Calculated properties

trigonal In2GaPAs2 (P3m1); PET-MAD-S 1.6 (machine-learned potential); atomic volume 25.6 A^3/atom
cubic Hg2O (Pn-3m); r2SCAN+rVV10; atomic volume 22.9 A^3/atom